Simulation summary

AlIn2GaN4 (I-4) was studied in BLYP+D3(BJ), where its alloy formation enthalpy from the I-42m parent compounds In3GaN4 and Al3GaN4 equals 12.5 meV per atom.